{"formula": "hcp Au", "case": "(0001) slab, 17.0-Å-thick slab", "xc": "DFT-PBE", "electronic density of states near the Fermi level (within about 0.2 eV) [states/eV per atom]": 0.318}
{"formula": "FeNiB2", "sg": "Amm2", "xc": "DFT-PBE", "lattice constant a [Å]": 2.993, "lattice constant b [Å]": 2.914, "lattice parameter c [Å]": 7.340}